DFT results

compound  space group  functional  result
YRh2Si4  Pnma  DFT (r2SCAN)  imaginary part of the interband dielectric function at 3 eV 18; imaginary part of the interband dielectric function at 5 eV 10
PtCuAg2  P4mm  DFT (r2SCAN)  imaginary part of the interband dielectric function at 3 eV 8.3; imaginary part of the interband dielectric function at 5 eV 4.4
Hf6RuSb2  #189  DFT (r2SCAN)  imaginary part of the interband dielectric function at 0.5 eV 58; imaginary part of the interband dielectric function at 0.75 eV 38; imaginary part of the interband dielectric function at 1 eV 29; imaginary part of the interband dielectric function at 1.25 eV 29; imaginary part of the interband dielectric function at 1.5 eV 27; imaginary part of the interband dielectric function at 2 eV 20
Ge2Ni6P  #189  DFT (r2SCAN)  imaginary part of the interband dielectric function at 3 eV 11; imaginary part of the interband dielectric function at 5 eV 8.0
Ge2MoTi2  #127  DFT (r2SCAN)  imaginary part of the interband dielectric function at 0.5 eV 74; imaginary part of the interband dielectric function at 0.75 eV 44; imaginary part of the interband dielectric function at 1 eV 44; imaginary part of the interband dielectric function at 1.25 eV 31; imaginary part of the interband dielectric function at 1.5 eV 23; imaginary part of the interband dielectric function at 2 eV 19
AgIn3Sn  Fmmm  DFT (r2SCAN)  imaginary part of the interband dielectric function at 3 eV 6.3; imaginary part of the interband dielectric function at 5 eV 1.6
Mg3SnZn2  #123  DFT (r2SCAN)  imaginary part of the interband dielectric function at 0.5 eV 80; imaginary part of the interband dielectric function at 0.75 eV 46; imaginary part of the interband dielectric function at 1 eV 63; imaginary part of the interband dielectric function at 1.25 eV 29; imaginary part of the interband dielectric function at 1.5 eV 15; imaginary part of the interband dielectric function at 2 eV 14
LaYAu2Si2  P-3m1  DFT (r2SCAN)  imaginary part of the interband dielectric function at 0.5 eV 37; imaginary part of the interband dielectric function at 0.75 eV 28; imaginary part of the interband dielectric function at 1 eV 26; imaginary part of the interband dielectric function at 1.25 eV 29; imaginary part of the interband dielectric function at 1.5 eV 24; imaginary part of the interband dielectric function at 2 eV 14
Pd2Ag2Zn  I4/mmm  DFT (r2SCAN)  imaginary part of the interband dielectric function at 0.5 eV 32; imaginary part of the interband dielectric function at 0.75 eV 25; imaginary part of the interband dielectric function at 1 eV 16; imaginary part of the interband dielectric function at 1.25 eV 12; imaginary part of the interband dielectric function at 1.5 eV 12; imaginary part of the interband dielectric function at 2 eV 13
CaCuNi  #8  DFT (r2SCAN)  imaginary part of the interband dielectric function at 0.5 eV 56; imaginary part of the interband dielectric function at 0.75 eV 35; imaginary part of the interband dielectric function at 1 eV 31; imaginary part of the interband dielectric function at 1.25 eV 23; imaginary part of the interband dielectric function at 1.5 eV 19; imaginary part of the interband dielectric function at 2 eV 14
FeGe2Rh4  #166  DFT (r2SCAN)  imaginary part of the interband dielectric function at 0.5 eV 21; imaginary part of the interband dielectric function at 0.75 eV 32; imaginary part of the interband dielectric function at 1 eV 27; imaginary part of the interband dielectric function at 1.25 eV 26; imaginary part of the interband dielectric function at 1.5 eV 25; imaginary part of the interband dielectric function at 2 eV 26
SrNiBN  P4/nmm  DFT (r2SCAN)  imaginary part of the interband dielectric function at 3 eV 7.7; imaginary part of the interband dielectric function at 5 eV 3.7
F9LiRb3Tl2  #164  DFT (r2SCAN)  imaginary part of the interband dielectric function at 0.5 eV 0.00; imaginary part of the interband dielectric function at 0.75 eV 0.00; imaginary part of the interband dielectric function at 1 eV 0.68; imaginary part of the interband dielectric function at 1.25 eV 2.0; imaginary part of the interband dielectric function at 1.5 eV 1.7; imaginary part of the interband dielectric function at 2 eV 0.86
AuPd2Zr  #59  DFT (r2SCAN)  imaginary part of the interband dielectric function at 0.5 eV 26; imaginary part of the interband dielectric function at 0.75 eV 20; imaginary part of the interband dielectric function at 1 eV 20; imaginary part of the interband dielectric function at 1.25 eV 16; imaginary part of the interband dielectric function at 1.5 eV 16; imaginary part of the interband dielectric function at 2 eV 19
AgS2SeY4  #10  DFT (r2SCAN)  imaginary part of the interband dielectric function at 0.5 eV 38; imaginary part of the interband dielectric function at 0.75 eV 28; imaginary part of the interband dielectric function at 1 eV 26; imaginary part of the interband dielectric function at 1.25 eV 22; imaginary part of the interband dielectric function at 1.5 eV 15; imaginary part of the interband dielectric function at 2 eV 11
Sr2Pt4CuAl3  P-4m2  DFT (r2SCAN)  imaginary part of the interband dielectric function at 0.5 eV 72; imaginary part of the interband dielectric function at 0.75 eV 53; imaginary part of the interband dielectric function at 1 eV 38; imaginary part of the interband dielectric function at 1.25 eV 25; imaginary part of the interband dielectric function at 1.5 eV 19; imaginary part of the interband dielectric function at 2 eV 14
GaLaPtSi  #63  DFT (r2SCAN)  imaginary part of the interband dielectric function at 0.5 eV 22; imaginary part of the interband dielectric function at 0.75 eV 24; imaginary part of the interband dielectric function at 1 eV 23; imaginary part of the interband dielectric function at 1.25 eV 21; imaginary part of the interband dielectric function at 1.5 eV 18; imaginary part of the interband dielectric function at 2 eV 15
AlDyZn  #194  DFT (r2SCAN)  imaginary part of the interband dielectric function at 3 eV 13; imaginary part of the interband dielectric function at 5 eV 8.5
Ag3SrY2  #123  DFT (r2SCAN)  imaginary part of the interband dielectric function at 0.5 eV 61; imaginary part of the interband dielectric function at 0.75 eV 38; imaginary part of the interband dielectric function at 1 eV 19; imaginary part of the interband dielectric function at 1.25 eV 9.6; imaginary part of the interband dielectric function at 1.5 eV 7.4; imaginary part of the interband dielectric function at 2 eV 4.8
Ga4La2Pt3Sc  #115  DFT (r2SCAN)  imaginary part of the interband dielectric function at 0.5 eV 57; imaginary part of the interband dielectric function at 0.75 eV 48; imaginary part of the interband dielectric function at 1 eV 39; imaginary part of the interband dielectric function at 1.25 eV 23; imaginary part of the interband dielectric function at 1.5 eV 19; imaginary part of the interband dielectric function at 2 eV 17
AuGa4La2Ni3  #115  DFT (r2SCAN)  imaginary part of the interband dielectric function at 3 eV 10; imaginary part of the interband dielectric function at 5 eV 6.9
L10 AgSbTe2  -  r²SCAN+rVV10  imaginary part of the interband dielectric function at 0.5 eV 169; imaginary part of the interband dielectric function at 0.75 eV 101; imaginary part of the interband dielectric function at 1 eV 66; imaginary part of the interband dielectric function at 1.25 eV 50; imaginary part of the interband dielectric function at 1.5 eV 25; imaginary part of the interband dielectric function at 2 eV 8.7
AuCu2Se4Si  #121  DFT (r2SCAN)  imaginary part of the interband dielectric function at 3 eV 3.7; imaginary part of the interband dielectric function at 5 eV 7.2
HfNbMo  Imma  DFT (r2SCAN)  imaginary part of the interband dielectric function at 0.5 eV 68; imaginary part of the interband dielectric function at 0.75 eV 59; imaginary part of the interband dielectric function at 1 eV 42; imaginary part of the interband dielectric function at 1.25 eV 37; imaginary part of the interband dielectric function at 1.5 eV 34; imaginary part of the interband dielectric function at 2 eV 36